First-principles data

Task: estimate the DFT-r2SCAN result for Fe6Rh2N in #139.
Answer: volume 12.1 Å3/atom